Calculated properties

At the rev-vdW-DF2 level, SiH3CH3 adsorbed on Si-terminated IrSi(011) (axes b < a < c) precovered with 2.5 CH2CHCH2 per nm² (1.57 nm² cell) shows a q_Bader(ads) of -0.01 e, a change in work function due to adsorption of 0.10 eV and a highest harmonic vibrational frequency of the adsorbate of 3021 cm^-1.
According to r²SCAN+rVV10, SiMe3(NMe2) adsorbed on α-cristobalite SiO2(101) with 4.9 Si-H per nm² (coverage 0.61 per nm², intact) has a total Bader charge summed over the adsorbate atoms, net of nuclear charge of 0.01 e and an adsorbate-induced shift of the vacuum level of -0.07 eV.
According to rev-vdW-DF2, SiHCl₂ on Si-terminated NbSi₂(10-12) with 3.9 preadsorbed N(CH₃)₂ per nm² (simulation cell of 1.53 nm² in the surface plane) (remark: the surface itself rearranges; the layer rearranges into a higher form than its reference, and a lower one may exist) has a q_Bader(ads) of -0.59 e, a change in work function due to adsorption of 0.49 eV and a highest harmonic vibrational frequency of the adsorbate of 2105 cm^-1.
According to rev-vdW-DF2, adsorbed SiCl₂N(C(CH₃)(NCH₃))(CH₃) on the Co/Si-terminated (110) surface of CoSi₂ has a q_Bader(ads) of -0.99 e, a ΔΦ upon adsorption (1 adsorbate per 1.21 nm²) of -0.62 eV and a highest harmonic vibrational frequency of the adsorbate of 3061 cm^-1.
At the rev-vdW-DF2 level, SiHCl2 adsorbed on Ru/Si-terminated CsCl-type RuSi(110) precovered with 7.2 Cl per nm² (0.97 nm² cell) (remark: the layer rearranges into a higher form than its reference, and a lower one may exist; an adsorbed state may be short-lived) shows a q_Bader(ads) of 0.06 e, a change in work function due to adsorption of 0.11 eV and a highest harmonic vibrational frequency of the adsorbate of 1526 cm^-1.
At the rev-vdW-DF2 level, BH₂ adsorbed on Mo(321) with a precoverage of 3.6 N(CH₃)₂ nm⁻² (simulation cell of 1.11 nm² in the surface plane) (remark: the layer rearranges into a higher form than its reference, and a lower one may exist) shows a q_Bader(ads) of -0.82 e, a change in work function due to adsorption of 0.01 eV and a highest harmonic vibrational frequency of the adsorbate of 1936 cm^-1.
According to r²SCAN+rVV10, WF₆ on NH₂/H-terminated GaN(10-10), one NH₂ per top Ga and one H per top N (not dissociated, surface concentration 1.01E14 cm-2) (remark: a bond of the surface opens) has a total Bader charge summed over the adsorbate atoms, net of nuclear charge of -0.64 e and an adsorbate-induced shift of the vacuum level of 1.82 eV.
At the rev-vdW-DF2 level, CN adsorbed on Ir(211) precovered with 3.7 CHC per nm² (1.09 nm² cell) (remark: the search may have missed a lower arrangement of the layer) shows a q_Bader(ads) of -0.53 e, a change in work function due to adsorption of 0.45 eV and a highest harmonic vibrational frequency of the adsorbate of 1900 cm^-1.
According to rev-vdW-DF2, the Mo(CO)₆ adsorbate on a tetragonal MoSi₂(112) slab with Si termination and a pre-existing Cl adlayer of 6.1 atoms nm⁻² (simulation cell of 1.65 nm² in the surface plane) (remark: the surface itself rearranges; the search may have missed a lower arrangement of the layer; may include a further rebuilding of the surface) has a q_Bader(ads) of -0.04 e, a change in work function due to adsorption of -0.03 eV and a highest harmonic vibrational frequency of the adsorbate of 2099 cm^-1.
According to rev-vdW-DF2, Mo(NH₂)(CO)₄(ads) on β-Mo₂N(001) (Mo/N-term.) (remark: a ligand is bound by another atom than usual) has a q_Bader(ads) of -1.83 e and a ΔΦ upon adsorption (1 adsorbate per 1.62 nm²) of 0.38 eV.
According to rev-vdW-DF2, O₂ on acac-precovered Rh(211) (1.7 acac/nm²) (1.78 nm² cell, acac: acetylacetonate) (remark: an adsorbed state may be short-lived) has a q_Bader(ads) of -0.67 e, a change in work function due to adsorption of 0.16 eV and a highest harmonic vibrational frequency of the adsorbate of 763 cm^-1.
According to r²SCAN+rVV10, MoO₂Cl₂ on Si(111) whose top Si atoms each carry one OH (not dissociated, surface concentration 0.87E14 cm-2) (remark: the gap nearly closes, so it's sensitive to the cell and method; an idealized termination; at best metastable, as a reacted form is lower in r2SCAN+rVV10; some Bader basins are ill defined) has a total Bader charge summed over the adsorbate atoms, net of nuclear charge of -0.12 e.
At the rev-vdW-DF2 level, the CHCCHCC adsorbate on the Al/Ru-terminated RuAl(110) facet shows a q_Bader(ads) of -2.23 e, a ΔΦ upon adsorption (1 adsorbate per 1.01 nm²) of -0.26 eV and a highest harmonic vibrational frequency of the adsorbate of 3022 cm^-1.
According to rev-vdW-DF2, CH₂CHCH₂ adsorbed on Al/Cu-terminated θ-CuAl₂(101) (remark: the surface itself rearranges) has a q_Bader(ads) of -0.67 e, a ΔΦ upon adsorption (1 adsorbate per 1.41 nm²) of -0.27 eV and a highest harmonic vibrational frequency of the adsorbate of 3121 cm^-1.
At the rev-vdW-DF2 level, SiH₃SiHSiH₃/PtSi(011) (b < a < c setting, Si-terminated) with 6.3 Cl/nm² preadsorbed (simulation cell of 1.58 nm² in the surface plane) shows a q_Bader(ads) of 0.31 e, a change in work function due to adsorption of 0.01 eV and a highest harmonic vibrational frequency of the adsorbate of 2182 cm^-1.
According to r²SCAN+rVV10, Hf(NMe2)4 adsorbed on bare anatase TiO2(001) (not dissociated, surface concentration 0.78E14 cm-2) (remark: the real surface's reconstruction is left out; the surface is metastable, as it has a lower form; at best metastable, as a reacted form is lower in r2SCAN+rVV10; a bond of the surface opens) has a total Bader charge summed over the adsorbate atoms, net of nuclear charge of 0.38 e and an adsorbate-induced shift of the vacuum level of -0.05 eV.
According to r²SCAN+rVV10, MeOH adsorbed on hydroxylated monoclinic ZrO2(001), with 7.5 bridging OH per nm² (coverage 0.93 per nm², intact) has a total Bader charge summed over the adsorbate atoms, net of nuclear charge of 0.02 e and an adsorbate-induced shift of the vacuum level of -0.50 eV.
At the r²SCAN+rVV10 level, TaCl₅ on OH/H-terminated Ge(100)-(2×1), one of each per dimer, with the OH groups all on one side of the dimer row (not dissociated, surface concentration 0.78E14 cm-2) (remark: a bond of the surface opens) shows a total Bader charge summed over the adsorbate atoms, net of nuclear charge of -0.35 e and an adsorbate-induced shift of the vacuum level of 1.08 eV.
According to rev-vdW-DF2, Rh(CH₂CHCH₂) on the Al-precovered (11.9 atoms nm⁻²), Al/Rh-terminated RhAl(110) surface (simulation cell of 1.01 nm² in the surface plane) has a q_Bader(ads) of -2.22 e, a change in work function due to adsorption of -0.51 eV and a highest harmonic vibrational frequency of the adsorbate of 3103 cm^-1.
According to rev-vdW-DF2, atomic I adsorbed on Co/Si-terminated CoSi(100) precovered with 3.4 CH2CHCH2 per nm² (1.17 nm² cell) has a q_Bader(ads) of -0.38 e, a change in work function due to adsorption of 0.45 eV and a highest harmonic vibrational frequency of the adsorbate of 112 cm^-1.
According to r²SCAN+rVV10, SiH2(NEt2)2 adsorbed on amorphous Al2O3 with 7.2 F per nm² (not dissociated, surface concentration 0.45E14 cm-2) (remark: one small patch, and a learned potential made the glass; the surface is metastable, as it has a lower form) has a total Bader charge summed over the adsorbate atoms, net of nuclear charge of 0.08 e and an adsorbate-induced shift of the vacuum level of -0.94 eV.
According to r²SCAN+rVV10, ZrCp(NMe2)3 adsorbed on bare monoclinic HfO2(001) (coverage 0.95 per nm², intact) (remark: partly dissociated, with a bond stretched by over 18%; the surface is metastable, as it has a lower form; a bond of the surface opens) has a total Bader charge summed over the adsorbate atoms, net of nuclear charge of 0.15 e and an adsorbate-induced shift of the vacuum level of -0.82 eV.
According to rev-vdW-DF2, NH₂NH adsorbed on Ru(10-15) precovered with 2,3-dimethylbutadiene at 1.2 molecules per nm² (1.69 nm² cell, dmbd: 2,3-dimethylbutadiene) has a q_Bader(ads) of -0.30 e, a change in work function due to adsorption of -0.41 eV and a highest harmonic vibrational frequency of the adsorbate of 3356 cm^-1.
At the rev-vdW-DF2 level, Ni(CH₃N(CH₂)CH₂CH₂N(CH₃)CH₃) adsorbate on Ni₂Al₃(10-11) with Al termination shows a q_Bader(ads) of -2.50 e, a ΔΦ upon adsorption (1 adsorbate per 1.21 nm²) of -1.20 eV and a highest harmonic vibrational frequency of the adsorbate of 3034 cm^-1.
According to rev-vdW-DF2, the SiH₃N(CH₃)₂ adsorbate on a C54-type TiSi₂(111) slab with Si termination and 1.7 preadsorbed C₆H₆ per nm² (simulation cell of 1.82 nm² in the surface plane) has a q_Bader(ads) of -0.64 e, a change in work function due to adsorption of -0.26 eV and a highest harmonic vibrational frequency of the adsorbate of 3016 cm^-1.
At the r²SCAN+rVV10 level, (dimethylamino)silane on clean Re(0001) (not dissociated, surface concentration 0.95E14 cm-2) shows a total Bader charge summed over the adsorbate atoms, net of nuclear charge of -0.28 e and an adsorbate-induced work function change of -0.88 eV.
At the r²SCAN+rVV10 level, acetic acid adsorbed on fluorinated wurtzite ZnO(0001), with 5.6 bridging F per nm² (coverage 0.92 per nm², intact) (remark: the slab has an unscreened polarization field; at best metastable, as a reacted form is lower in r2SCAN+rVV10) shows a total Bader charge summed over the adsorbate atoms, net of nuclear charge of 0.04 e and an adsorbate-induced shift of the vacuum level of -0.75 eV.
At the rev-vdW-DF2 level, Ni(iPr-dad)2 adsorbed on Al/Ni-terminated NiAl(110) precovered with 21.9 Ni per nm² (1.64 nm² cell, iPr-dad: 1,4-diisopropyl-1,4-diazabutadiene) shows a q_Bader(ads) of -0.42 e, a change in work function due to adsorption of -1.62 eV and a highest harmonic vibrational frequency of the adsorbate of 3108 cm^-1.
According to rev-vdW-DF2, MoO₂Br adsorbed on O-precovered (11.8 nm⁻²) Si-terminated Mo₃Si(110) (simulation cell of 1.35 nm² in the surface plane) (remark: the surface itself rearranges; the layer rearranges into a higher form than its reference, and a lower one may exist; the layer has a lower arrangement that the search missed) has a q_Bader(ads) of -1.70 e, a change in work function due to adsorption of 0.17 eV and a highest harmonic vibrational frequency of the adsorbate of 675 cm^-1.
According to rev-vdW-DF2, Ni(PF₃)₄_ad on the NiSi(111) facet terminated by both Ni and Si and already bearing I adatoms at an areal density of 3.9 nm⁻² (simulation cell of 1.54 nm² in the surface plane) has a q_Bader(ads) of -0.10 e, a change in work function due to adsorption of 0.04 eV and a highest harmonic vibrational frequency of the adsorbate of 897 cm^-1.
At the r²SCAN+rVV10 level, CoCp2 adsorbed on bare Al(111) (not dissociated, surface concentration 0.91E14 cm-2) (remark: some Bader basins are ill defined) shows a total Bader charge summed over the adsorbate atoms, net of nuclear charge of 0.15 e.
At the rev-vdW-DF2 level, SiH₃SiH₂SiH₂ adsorbed on Ni-precovered (15.6 nm⁻²) Si-terminated NiSi₂(111) (simulation cell of 1.15 nm² in the surface plane) (remark: an adsorbate has partly split; an adsorbed state may be short-lived) shows a q_Bader(ads) of 0.35 e, a change in work function due to adsorption of -0.11 eV and a highest harmonic vibrational frequency of the adsorbate of 2129 cm^-1.